Simulation summary

## gas-phase reaction Si(NMe2)3(OMe) → SiH(NMe2)3 + HCHO
CCSD(T)//PBE0-D3(BJ) results
remark: not checked against measurements
ΔH‡_298K for a single step: 316.9 kJ mol⁻¹

## the gas-phase abstraction Ir(acac)(CO)2 + Cl → Ir(CH3C(O)CHC(CH2)O)(CO)2 + HCl, acac: acetylacetonate
PW6B95-D3(BJ)//ωB97X-D3(BJ) results
remark: the same calculation in ωB97M-V missed its lab check on activation energies
doublet TS enthalpy relative to isolated reactants (T = 298 K): -21.9 kJ mol⁻¹

## gas-phase protolytic ligand exchange between MoCl4 and (CH3)2NNH2 forming Mo(CH3N(CH3)NH)Cl3 and HCl
PW6B95-D3(BJ)//ωB97X-D3(BJ) results
remark: the same calculation in ωB97M-V missed its lab check on activation energies; the saddle lies below the separated products
activation enthalpy at 298 K relative to the separated reactants on the triplet surface: -27.4 kJ mol⁻¹

## gas-phase reaction Rh(MeCp)(chd) → Rh(cyclo[CH2CHCHCHCHCH]) + cyclo[C(CH3)CHCH2CHCH], chd: 1,3-cyclohexadiene
ωB97M(2)//PBE0-D3(BJ) results
remark: the same calculation in ωB97M-V missed its lab check on main-group barriers; the saddle lies below the separated products
activation enthalpy ΔH‡ at 298 K, one step: 317.4 kJ mol⁻¹

## gas-phase reaction InMe2(OiPr) + H2O → InMe2(OH) + iPrOH
ωB97M-V//PBE0-D3(BJ) results
remark: not checked against measurements; the saddle lies below the separated products; the reactants first form a complex; the barrier from the reactants' complex may be much higher
apparent enthalpy barrier of the single step at 298 K, relative to infinitely separated reactants: -57.5 kJ mol⁻¹
Gibbs free energy of activation at 298 K and 1 bar (one step, relative to separated reactants): -9 kJ mol⁻¹
Gibbs free energy of activation at 500 K and 1 bar (one step, relative to separated reactants): 24 kJ mol⁻¹
Gibbs free energy of activation at 700 K and 1 bar (one step, relative to separated reactants): 57 kJ mol⁻¹

## gas-phase reaction BiCl3 + HF → BiFCl2 + HCl
ωB97M(2)//PBE0-D3(BJ) results
remark: not checked against measurements; the barrier from the reactants' complex may be much higher
apparent enthalpy barrier of the single step at 298 K, relative to infinitely separated reactants: 40.7 kJ mol⁻¹

## gas-phase reaction Mg(EtCp)2 + H2O → Mg(EtCp)(OH) + EtCpH
r²SCAN-D4//PBE0-D3(BJ) results
remark: not checked against measurements; the saddle lies below the separated products; the barrier from the reactants' complex may be much higher
apparent enthalpy barrier of the single step at 298 K, relative to infinitely separated reactants: -1.7 kJ mol⁻¹

## gas-phase reaction SiBr4 + NH3 → SiBr3(NH2) + HBr
CCSD(T)//PBE0-D3(BJ) results
remark: not checked against measurements; the barrier from the reactants' complex may be much higher
apparent enthalpy barrier of the single step at 298 K, relative to infinitely separated reactants: 61.1 kJ mol⁻¹

## gas-phase reaction Sr(OiPr)2 → Sr(OH)(OiPr) + propene
r²SCAN-D4//PBE0-D3(BJ) results
remark: not checked against measurements
ΔH‡_298K for a single step: 248.8 kJ mol⁻¹

## gas-phase oxidative addition Rh(Me-amd)(CO)2 + H2 → RhH2(Me-amd)(CO)2, Me-amd: N,N'-dimethylacetamidinate
PW6B95-D3(BJ)//ωB97X-D3(BJ) results
remark: the same calculation in ωB97M-V missed its lab check on activation energies
enthalpy barrier at 298 K with respect to the free reactants on the singlet potential energy surface: 87.1 kJ mol⁻¹

## gas-phase reaction SnMe4 + H2O → SnMe3(OH) + CH4
ωB97M(2)//PBE0-D3(BJ) results
remark: not checked against measurements; the barrier from the reactants' complex may be much higher
apparent enthalpy barrier of the single step at 298 K, relative to infinitely separated reactants: 145.2 kJ mol⁻¹

## gas-phase reaction Al(CH3)2Br → Al(CH2)Br + CH4
r²SCAN-D4//PBE0-D3(BJ) results
remark: the same calculation in ωB97M-V missed its lab check on main-group barriers
activation enthalpy ΔH‡ at 298 K, one step: 316.1 kJ mol⁻¹

## gas-phase reaction AlH(CH3)Cl → Al(CH2)Cl + H2
rev-vdW-DF2//PBE0-D3(BJ) results
remark: the same calculation in ωB97M-V missed its lab check on main-group barriers
activation enthalpy ΔH‡ at 298 K, one step: 276.4 kJ mol⁻¹

## gas-phase reaction Ir(allyl)(CO)2 + NH3 → Ir(NH2)(CO)2 + propene
r²SCAN-D4//PBE0-D3(BJ) results
remark: not checked against measurements; the saddle lies below the separated products; the barrier from the reactants' complex may be much higher
apparent enthalpy barrier of the single step at 298 K, relative to infinitely separated reactants: 36.9 kJ mol⁻¹

## gas-phase protolytic ligand exchange between TiBr4 and (CH3)2NNH2 forming Ti(CH3N(CH3)NH)Br3 and HBr
ωB97M-V//ωB97X-D3(BJ) results
remark: this method missed its lab check on activation energies
enthalpy barrier at 298 K with respect to the free reactants on the singlet potential energy surface: 1.9 kJ mol⁻¹

## gas-phase reaction Ru(C2H5)Cp(CO) + Si(OH)(OSiH3)3 → RuH(OSi(OSiH3)3)(C2H5)Cp(CO), second reactant: a molecular model of a lone silanol; surface modeled: silica
PW6B95-D3(BJ)//ωB97X-D3(BJ) results
remark: not checked against measurements
enthalpy barrier at 298 K with respect to the free reactants on the singlet potential energy surface: 65.7 kJ mol⁻¹

## gas-phase reaction CoCp2 + Si(OH)4 → Co(OSi(OH)3)Cp + CpH, second reactant: a molecular model of a silanol, in a model with no Si-H; surface modeled: silica
PBE0-D3(BJ)//ωB97X-D3(BJ) results
remark: not checked against measurements; the saddle lies below the separated products
ΔH_act at 298 K (quartet PES, separated reactants as zero): 40.9 kJ mol⁻¹

## gas-phase reaction Nb((CH3)3CN)(N(CH3)2)3 → Nb((CH3)3CN)(CH3NCH2)(N(CH3)2) + HN(CH3)2
optB88-vdW//PBE0-D3(BJ) results
remark: the same calculation in ωB97M-V missed its lab check on main-group barriers; the saddle lies below the separated products
activation enthalpy ΔH‡ at 298 K, one step: 138.1 kJ mol⁻¹

## gas-phase reaction Hf(MeCp)(OiPr)3 → Hf(MeCp)(OH)(OiPr)2 + propene
r²SCAN-D4//PBE0-D3(BJ) results
remark: not checked against measurements
ΔH‡_298K for a single step: 239.4 kJ mol⁻¹

## gas-phase reaction Al(N(CH3)2)Cl2 → AlHCl2 + CH3NCH2
PBE0-D3(BJ) results
remark: the same calculation in ωB97M-V missed its lab check on main-group barriers; the saddle lies below the separated products
activation enthalpy ΔH‡ at 298 K, one step: 158.8 kJ mol⁻¹
activation entropy at 298 K and 1 bar (one step): 5 J/(mol K)

## the gas-phase reaction Al(CH3)3 + cyclo[CH2SiH2CH2SiH2] → Al(CH2SiH2CH2SiH2CH3)(CH3)2, second reactant: a molecular model of a carbosilane ring of two Si; surface modeled: a low-k organosilicate
PBE0-D3(BJ)//ωB97X-D3(BJ) results
remark: not checked against measurements
enthalpy barrier at 298 K with respect to the free reactants on the singlet potential energy surface: 75.5 kJ mol⁻¹

## gas-phase reaction SiH3(CH2Ph) → SiH2 + toluene
r²SCAN-D4//PBE0-D3(BJ) results
remark: the same calculation in ωB97M-V missed its lab check
ΔH‡_298K for a single step: 264.8 kJ mol⁻¹

## gas-phase CH3CH2I activation by Pt(CH3)2 through oxidative addition to yield Pt(C2H5)(CH3)2I
ωB97M-V//ωB97X-D3(BJ) results
remark: this method missed its lab check on activation energies; backside and radical paths weren't searched
enthalpy barrier at 298 K with respect to the free reactants on the singlet potential energy surface: -15.4 kJ mol⁻¹

## gas-phase HI activation by Pt(CH2CHCH2)2 through oxidative addition to yield PtH(CH2CHCH2)2I
r²SCAN-D4//ωB97X-D3(BJ) results
remark: the same calculation in ωB97M-V missed its lab check on activation energies
enthalpy barrier at 298 K with respect to the free reactants on the singlet potential energy surface: 4.4 kJ mol⁻¹